Computed values

We ran LAK on r2SCAN geometries on an O atom (bonded to 2 In and 1 Ga; 3.17 Å from the defect) at interstitial H (charge -1; as H on metal; nearest metals In at 1.7 Å, In at 2.0 Å, Ga at 3.2 Å, Ga at 3.5 Å and In at 3.5 Å) in amorphous In-Ga-O with In:Ga = 1:1 (remark: such values missed their lab check; a learned potential made the glass; usually not the lowest form at this charge; includes a lasting rearrangement of the glass) and found that its C_Q (e²qQ/h) of ¹⁷O is 4.72 MHz.